- CrB-type zirconium monosilicide: DFT (PBEsol) (remark: doubtful) mean carrier speed at the Fermi energy 4.878 10⁵ m/s
- SrZnAg (space group P-6m2), on the lattice of SrAuAg: optB88-vdW (remark: doubtful) mean carrier speed at the Fermi energy 5.676 10⁵ m/s
- HfZr2Al (space group P4/mmm): HSE06 hybrid DFT (remark: doubtful) mean carrier speed at the Fermi energy 3.128 10⁵ m/s
- AgYSn2 (space group P4/mmm), cell parameters taken from MgYSn2: DFT-LDA (remark: doubtful) mean carrier speed at the Fermi energy 6.402 10⁵ m/s
- YGa (space group Cmcm): HSE06 hybrid DFT (remark: doubtful) mean carrier speed at the Fermi energy 3.157 10⁵ m/s
- WPt2 (space group I4/mmm): r2SCAN meta-GGA (remark: doubtful) mean carrier speed at the Fermi energy 2.437 10⁵ m/s
- Fe2SnGe (space group P4/mmm): DFT-LDA (remark: doubtful) mean carrier speed at the Fermi energy 1.807 10⁵ m/s
- Hf2InGa (space group P4/mmm): MS2 (remark: doubtful) mean carrier speed at the Fermi energy 4.401 10⁵ m/s
- MoNi2Ga (space group P4/mmm): DFT-LDA (remark: doubtful) mean carrier speed at the Fermi energy 3.538 10⁵ m/s
- Sc3Zr (space group Pm-3m): rev-vdW-DF2 (remark: doubtful) mean carrier speed at the Fermi energy 2.011 10⁵ m/s
- TiGe (space group Cmcm): r2SCAN meta-GGA (remark: doubtful) mean carrier speed at the Fermi energy 2.795 10⁵ m/s
- Ag2ZnSn (space group Cmmm): BEEF-vdW (remark: doubtful) mean carrier speed at the Fermi energy 9.916 10⁵ m/s
- CuSi (space group Immm), 10 GPa: DFT (PBEsol) (remark: doubtful) mean carrier speed at the Fermi energy 8.142 10⁵ m/s
- beta-tungsten monocarbide, cell parameters taken from TiC: r2SCAN meta-GGA (remark: doubtful) mean carrier speed at the Fermi energy 7.834 10⁵ m/s
- AuSbSn (space group F-43m): DFT (PBEsol) mean carrier speed at the Fermi energy 6.977 10⁵ m/s, Voigt–Reuss–Hill shear modulus 11.65 GPa, E_VRH 33.31 GPa, C11 112.4 GPa, C12 62.77 GPa, C44 6.63 GPa
- HgYAuGa (space group F-43m): r2SCAN meta-GGA (remark: doubtful) mean carrier speed at the Fermi energy 9.330 10⁵ m/s
- CuSnSb2 (space group Cmmm): r2SCAN meta-GGA (remark: doubtful) mean carrier speed at the Fermi energy 9.158 10⁵ m/s
- RuAu3 (space group Pm-3m): PBEsol+SOC mean carrier speed at the Fermi energy 2.329 10⁵ m/s
- Mg2ScZn (space group P4mm): HSE06 hybrid DFT (remark: doubtful) mean carrier speed at the Fermi energy 6.259 10⁵ m/s
- TiMo2Ru (space group F-43m), 9 GPa: GW (G0W0@PBEsol) mean carrier speed at the Fermi energy 4.180 10⁵ m/s
- B2 MnPd, +2.4% (001) biaxial strain: SCAN (remark: not the ground state; doubtful) mean carrier speed at the Fermi energy 7.011 10⁵ m/s
- Zn2InGa (space group P4/mmm): SG4 (remark: doubtful) mean carrier speed at the Fermi energy 11.20 10⁵ m/s
- IrC (space group P6_3/mmc), cell parameters taken from IrB: rMS-RPBEl (remark: doubtful) mean carrier speed at the Fermi energy 3.371 10⁵ m/s
- CdGa (space group P-6m2), on the lattice of MgGa: DFT (PBEsol) (remark: doubtful) mean carrier speed at the Fermi energy 13.00 10⁵ m/s
- NiAs-type ScTe (space group P63/mmc): DFT (PBEsol) (remark: doubtful) mean carrier speed at the Fermi energy 3.109 10⁵ m/s
- PtCu3 (space group Pm-3m), at 3 GPa: DFT (PBEsol) (remark: doubtful) mean carrier speed at the Fermi energy 5.577 10⁵ m/s
- SrPdCu2 (space group R-3m), cell parameters taken from SrAgCu2: r2SCAN+SOC mean carrier speed at the Fermi energy 6.796 10⁵ m/s
- ZrZnAl2 (space group P4/mmm): r2SCAN meta-GGA (remark: doubtful) mean carrier speed at the Fermi energy 8.604 10⁵ m/s
- PtAgCu (space group I4mm): DFT-LDA (remark: doubtful) mean carrier speed at the Fermi energy 7.714 10⁵ m/s
- Lu3Zr (space group Pm-3m): rev-vdW-DF2 (remark: doubtful) mean carrier speed at the Fermi energy 2.667 10⁵ m/s
- RhSn (space group P6_3/mmc): DFT-LDA (remark: doubtful) mean carrier speed at the Fermi energy 8.018 10⁵ m/s
- Ba2MgAu (space group P3m1): SG4 (remark: doubtful) mean carrier speed at the Fermi energy 2.381 10⁵ m/s